1. ordered Mg$_{0.125}$Zn$_{0.875}$Se (space group F$\bar{4}$3m, #216), P dopant on a Mg site, ordered alloy: HSE06 emission width at 300 K (hole capture at charge 0) 0.51 eV
2. (110) face of W carrying half a monolayer of O adatoms in threefold hollows with 2×1 periodicity, following adsorptive uptake of 7.1 F per nm², 1.13 nm² surface cell: r2SCAN+rVV10 (remark: a rebuilt layer, which a real surface needn't reach; from a provisional projection) mean F-W ICOHP (added F bonded to 2 W) -2.88 eV, mean F-W bond order ICOBI (added F bonded to 2 W) 0.31